compound  space group  theory  bulk modulus [GPa]
SrCaTi₂O₆  No. 225  PBE  174
ordered ZnS₀.₄Te₀.₆  No. 160  PET-OMat-S+D3(BJ) (machine-learned potential)  55